## VRh (101) surface (No. 123), 6.5 Å slab
HSE results
calculated energy band gap: 0.00 eV

## Ca3Rh (No. 62)
r²SCAN results
unit-cell parameter a: 7.701 angstrom
unit cell dimension b: 9.520 angstrom
cell parameter along the c axis: 6.472 angstrom
calculated density: 3.124 g/cm3
average nearest-neighbor distance: 2.873 angstrom
shortest interatomic distance: 2.814 angstrom